| compound | space group | case | theory | vacuum work function [eV] |
|---|---|---|---|---|
| h-TiAl2(100) | - | thickness t = 5.9 Å | DFT-r2SCAN | 4.2 |
| AgInCuSn(100) | #31 | thickness t = 6.2 Å | PBEsol+D3(BJ) | 4.2 |
| TaW | - | film with its surfaces parallel to the (100) planes, with a thickness of about 10 Å | DFT-r2SCAN | 4.0 |
| PtPdCu2(010) | #12 | thickness t = 4.1 Å | DFT-PBE | 4.8 |
| LaTiSi2(100) | #31 | thickness t = 7.5 Å | DFT-PBEsol | 3.4 |
| Nb3MoS8 | #160 | 2D form, number of layers: 1 | DFT-PBEsol | 6.2 |
| Ni2InSb | Pmn21 | (100) surface, 7.6 Å film | DFT-PBEsol | 4.5 |
| PdAu | - | film with its surfaces parallel to the (11-20) planes, thickness of about 8 Å, with substitution of the outermost Au by Zn | DFT-PBE | 4.2 |